DFT results

amorphous HfO<sub>2</sub> surface with an OH density of 6.7 nm⁻², reaction [C4H9S]* + GaMe3 → Me* + [C4H9S]GaMe2 (GaMe3 = trimethylgallium) at a full inhibitor layer of butanethiol (bound by BuSH + OH* → C4H9S* + H2O; 3.3 per nm²), less one molecule per cell,, lateral cell area: 1.19 nm²; optB88-vdW//r²SCAN+rVV10 (remark: not checked against measurements; one patch of a glass that a learned potential made); reaction energy (from the separated reactants to the separated products) 1.87 eV
clean TiN(100), reaction C2H5O* → C2H4O + H* at a full inhibitor layer of ethanol (bound by EtOH → C2H5O* + ½ H2; 6.7 per nm²), lateral cell area: 1.78 nm²; optB88-vdW//r²SCAN+rVV10 (remark: r2SCAN+rVV10 missed its lab check on layers' densities and losses; other bonds change too; the reference surface relaxed to a lower form); reaction energy (to the adsorbed products) 1.54 eV; reaction energy (to the separated products) 2.84 eV; desorption energy of the gaseous product 1.30 eV